We ran PBEsol+DMFT on Ru3Ge (space group Pm-3m) and found that its maximum long-time d-shell magnetic moment in the paramagnetic phase is 0.359 μB, its max. instantaneous d moment is 1.596 μB and its effective mass enhancement is 1.402.

We ran PBEsol+DMFT on ScMn3Ag12 (space group P4/mmm) (remark: not the ground state) and found that its maximum long-time d-shell magnetic moment in the paramagnetic phase is 3.861 μB and its max. instantaneous d moment is 3.916 μB.

When Y3Rh2ZnIn3 (space group P-62m) is calculated with PBEsol+DMFT, the maximum long-time d-shell magnetic moment in the paramagnetic phase is 0.039 μB, the max. instantaneous d moment is 1.171 μB and the effective mass enhancement is 1.026.

When Dy2CuO4 (space group I4/mmm) is calculated with PBEsol+DMFT, the maximum long-time d-shell magnetic moment in the paramagnetic phase is 0.232 μB, the max. instantaneous d moment is 0.797 μB and the effective mass enhancement is 2.065.

When Rh2Al3 (space group I4/mmm) is calculated with PBEsol+DMFT, the maximum long-time d-shell magnetic moment in the paramagnetic phase is 0.086 μB, the max. instantaneous d moment is 1.119 μB and the effective mass enhancement is 1.095.

We ran PBEsol+DMFT on Mn4NiAl5 (space group P4/mmm) and found that its maximum long-time d-shell magnetic moment in the paramagnetic phase is 2.255 μB and its max. instantaneous d moment is 2.755 μB.

We ran PBEsol+DMFT on Fe2CoPd3 (space group P2/m) and found that its maximum long-time d-shell magnetic moment in the paramagnetic phase is 2.835 μB and its max. instantaneous d moment is 2.966 μB.

When Mg2CrTaN4 (space group P2/m) (+1.5% uniaxial strain parallel to [100]) is calculated with PBEsol+DMFT, the maximum long-time d-shell magnetic moment in the paramagnetic phase is 2.854 μB and the max. instantaneous d moment is 3.076 μB.

When Ti3VS3Se5 (space group P3m1) is calculated with PBEsol+DMFT, the maximum long-time d-shell magnetic moment in the paramagnetic phase is 0.634 μB, the max. instantaneous d moment is 1.865 μB and the effective mass enhancement is 1.575.

When Mn3Co (space group P-4m2) is calculated with PBEsol+DMFT, the maximum long-time d-shell magnetic moment in the paramagnetic phase is 0.672 μB, the max. instantaneous d moment is 2.137 μB and the effective mass enhancement is 1.811.

When Ti3Ga4 (space group Immm) is calculated with PBEsol+DMFT, the maximum long-time d-shell magnetic moment in the paramagnetic phase is 0.139 μB, the max. instantaneous d moment is 1.666 μB and the effective mass enhancement is 1.194.

We ran PBEsol+DMFT on Ni3InSn2 (space group P6/mmm) and found that its maximum long-time d-shell magnetic moment in the paramagnetic phase is 0.049 μB, its max. instantaneous d moment is 0.956 μB and its effective mass enhancement is 1.220.

When iron(III) antimonate (space group I4_1md) ((001) biaxial strain, ε = +2.4%) is calculated with PBEsol+DMFT, the maximum long-time d-shell magnetic moment in the paramagnetic phase is 4.719 μB and the max. instantaneous d moment is 4.744 μB.

When Ti2CrCoPt2Al2 (space group Pmmm) is calculated with PBEsol+DMFT, the maximum long-time d-shell magnetic moment in the paramagnetic phase is 0.523 μB, the max. instantaneous d moment is 1.855 μB and the effective mass enhancement is 1.559.

When C14H24N2NiO15P4 (space group C2/c) (P = 1 GPa) is calculated with PBEsol+DMFT, the maximum long-time d-shell magnetic moment in the paramagnetic phase is 1.850 μB and the max. instantaneous d moment is 1.893 μB.

We ran PBEsol+DMFT on Mg2CoAl (space group P63/mmc) and found that its maximum long-time d-shell magnetic moment in the paramagnetic phase is 0.237 μB, its max. instantaneous d moment is 1.319 μB and its effective mass enhancement is 1.330.